Q: What does r2SCAN+rVV10 give for a neutral Ag vacancy in AgScP2S6 (P-31c) (Ag-rich)?
A: The unrelaxed defect formation energy is 1.33 eV and the change in net magnetic moment is 0.9 μB.

Q: What does r2SCAN give for a neutral Sn vacancy in PdSn (Pnma) (Sn-rich)?
A: The unrelaxed defect formation energy is 2.11 eV and the change in net magnetic moment is 0.0 μB.